First-principles data

Ti2SnS2SeTe3 [P1] by PET-OMat-S (machine-learned potential) (remark: doubtful: it includes the strain energy of another functional's geometry) -> ΔE_mix vs. R3 Ti3S2SeTe3 and R3 Sn3S2SeTe3 20.00 meV per atom